formula & case & theory & remark & result \\
\hline
a-InGaZnO$_4$ (cooling rate 270 K/ps) & Zn atom (bonded to 5 O; to 4 O without the defect; 3.52 Å from the defect) at an O vacancy (charge +2; the missing O was bonded to 1 In, 1 Ga and 1 Zn; nearest metals Zn at 1.7 Å, In at 2.1 Å, Ga at 2.9 Å, Zn at 3.2 Å and Zn at 3.5 Å) & LAK on r2SCAN geometries & such values missed their lab check; a learned potential made the glass; includes a lasting rearrangement of the glass & nuclear quadrupole coupling constant C_Q of ⁶⁷Zn 21.9 MHz \\
indium zinc oxide (amorphous, 1 In per 3 Zn) & Zn atom (bonded to 4 O; 3.78 Å from the defect) at interstitial H (charge -1; as H on metal; nearest metals Zn at 1.7 Å, Zn at 1.7 Å, Zn at 2.6 Å, Zn at 2.6 Å and Zn at 2.7 Å) & HSE06 on r2SCAN geometries & such values missed their lab check; a learned potential made the glass; usually not the lowest form at this charge & nuclear quadrupole coupling constant C_Q of ⁶⁷Zn 16.0 MHz \\
amorphous indium gallium zinc oxide with an atomic ratio of In:Ga:Zn = 1:3:6 & Zn atom (bonded to 4 O at 1.93 to 2.08 Å), quenched structure 4, no defects & DFT-r2SCAN & such values missed their lab check; a learned potential made the glass & nuclear quadrupole coupling constant C_Q of ⁶⁷Zn 18.8 MHz; η (EFG) 0.15 \\
amorphous In-Ga-Zn oxide (In:Ga:Zn = 1:1:4) & Zn atom (bonded to 4 O at 1.93 to 2.25 Å), defect-free, quenched sample 2 & r2SCAN with semicore states & such values missed their lab check; a learned potential made the glass & nuclear quadrupole coupling constant C_Q of ⁶⁷Zn 28.2 MHz \\
amorphous indium gallium zinc oxide with an atomic ratio of In:Ga:Zn = 1:1:2 & Zn atom (bonded to 4 O; 3.77 Å from the defect) at an O vacancy holding two H (charge +2; as one H on metal and a hydroxyl; the missing O was bonded to 2 In and 2 Zn; nearest metals In at 2.0 Å, Zn at 2.5 Å, In at 2.8 Å, Zn at 3.1 Å and Zn at 3.5 Å) & DFT-r2SCAN & such values missed their lab check; a learned potential made the glass & nuclear quadrupole coupling constant C_Q of ⁶⁷Zn -18.6 MHz; η (EFG) 0.89 \\
gallium zinc oxide (amorphous, 2 Ga per 1 Zn) & Zn atom (bonded to 4 O; 3.04 Å from the defect) at an O vacancy (charge +2; the missing O was bonded to 1 Ga and 2 Zn; nearest metals Ga at 1.9 Å, Zn at 2.9 Å, Ga at 2.9 Å, Zn at 3.0 Å and Zn at 3.1 Å) & LAK on r2SCAN geometries & such values missed their lab check; a learned potential made the glass & nuclear quadrupole coupling constant C_Q of ⁶⁷Zn 25.9 MHz \\
gallium zinc oxide (amorphous, 1 Ga per 5 Zn) & Zn atom (bonded to 4 O; 3.35 Å from the defect) at an O vacancy holding one H (charge -1; as H on metal; the missing O was bonded to 4 Zn; nearest metals Zn at 1.4 Å, Zn at 1.6 Å, Zn at 1.8 Å, Zn at 2.2 Å and Zn at 3.6 Å) & LAK on r2SCAN geometries & such values missed their lab check; a learned potential made the glass; metals trap two of the electrons, and in HSE06 such forms are almost never as stable as charge +1 & nuclear quadrupole coupling constant C_Q of ⁶⁷Zn 31.4 MHz \\